First-principles data

Compound & Space group & Case & Theory & Remark & Result \\
\hline
monoclinic zirconium oxide & - & complex of lanthanum at the zirconium position and a missing oxygen atom ($\mathrm{La_{Zr}}$–$\mathrm{V_{O}}$), charge 0, spin 1/2, on the O site with 3 Zr at a mean 2.09 Å, about C1 symmetry, nucleus: Zr with 6 O at 2.03 to 2.28 Å, with the most spin & PBEsol on HSE06 geometries & - & net unpaired spin inside the atomic Voronoi polyhedron 0.241 electrons \\
Al$_2$O$_3$ layer on the (0001) surface of Al$_{0.25}$Ga$_{0.75}$N & - & Al atom (bonded to 1 H at 1.73 Å and 4 N at 1.93 to 1.99 Å; bonded to the added H; 4.2 Å into the Al0.25Ga0.75N from the interface at the N face (000-1) of Al0.25Ga0.75N) at interstitial H (charge -1; 4.8 Å into the Al0.25Ga0.75N from the interface at the N face (000-1) of Al0.25Ga0.75N) in a stack & HSE06 ΔSCF & atoms' shifts narrowly missed their lab check; one small model of the interface; the glass has partly ordered; the frozen core made Al's shifts 12% off in test molecules & Al 2p BE shift (reference: mean line position inside defect-free Al$_{0.25}$Ga$_{0.75}$N) -0.63 eV \\
elementary step COH* + * → CO* + H* on Ir(100) & - & - & optB88-vdW//rev-vdW-DF2 & not checked against measurements & reaction energy E$_{rxn}$, non-interacting separate adsorbates -0.96 eV \\
monoclinic hafnium dioxide & P2$_1$/c, no. 14 & complex of lanthanum at the hafnium position and nitrogen at the oxygen position ($\mathrm{La_{Hf}}$–$\mathrm{N_{O}}$), charge -1, spin 1/2, on the O site with 4 Hf at a mean 2.20 Å, about C1 symmetry, nucleus: Hf with 6 O at 2.04 to 2.32 Å and 1 N at 2.17 Å, 2.17 Å from the atom with the most spin & DFT-HSE06 & this charge is never the stable one; the isotropic part lacks core polarization & ¹⁷⁷Hf principal hyperfine coupling constant (smallest in magnitude) -17.9 MHz; ¹⁷⁷Hf HFC principal value A$_{ii}$ (second largest in magnitude) -19.5 MHz; principal component of A(¹⁷⁷Hf) with the largest absolute value -21.4 MHz \\